compound; symmetry; system; theory; remark; result
InRh8; I4/mmm; -; PET-OMat-S (machine-learned potential); -; "Hill-averaged shear modulus G_H 99.19 GPa; VRH Young's modulus 257.6 GPa; C11 350.9 GPa; C12 129.9 GPa; C13 158.5 GPa; C33 322.4 GPa"
Ti5Sb3; I4/mcm; -; PET-OMat-S (machine-learned potential); without LO-TO splitting; maximum zone-center phonon frequency (no LO-TO splitting) 296 cm^-1
CsMoO3; P21/m; -; LDA; -; net magnetization 0.20 Bohr magnetons per atom
Ga2Ir4ScMg; P4/mmm; neutral gallium-on-magnesium antisite defect, 32-atom supercell; r2SCAN; -; "mean outward NN displacement Δr around the defect -0.051 Å; maximum displacement of a host atom from its unrelaxed position 0.051 Å"
ZrAuIn; F-43m; (110) surface, 11.3 Å film; HSE12s; -; work function φ 4.16 eV
Al6RhGe2 (10-10) surface; P-62m; 11.6 Å thin film; r2SCAN+SOC; -; surface energy 0.75 J/m²
HgZn3Te4; Cm; -; PBEsol; -; minimum optical phonon frequency ω_min at the Γ point (imaginary modes negative) 25.51 cm^-1
YBaB12; P4/mmm; oxygen incorporated on the boron sublattice (site 1 of 3), 1 out of 24; HSE06; -; ΔE_sub 0.05 eV
Hf4Si4TeS3; I4mm; -; PBEsol; -; "mass density 8.150 g cm⁻³; average nearest-neighbor distance 2.600 Å; lattice parameter along the a axis 4.939 Å; c 17.54 Å; avg. distance from S to its 5 NNs 2.787 Å; avg. distance from Te to its 5 NNs 2.889 Å"
Pt3Ir (311) surface; Pm-3m; 11.7 Å thin film; HSEsol; -; average DOS within approximately ±0.2 eV of the Fermi level 0.892 states/eV per atom
Ga3AlS6; Cm; -; HSE06; doubtful: it includes the strain energy of another functional's geometry; mixing enthalpy with respect to I41md Ga2S3 and I41md Al2S3 1.184 meV atom⁻¹
Sc2Te3; P-1; zirconium incorporated on the scandium sublattice (site 2 of 5), 1 out of 16; PET-OMAD-S (machine-learned potential); -; ΔE_sub 0.74 eV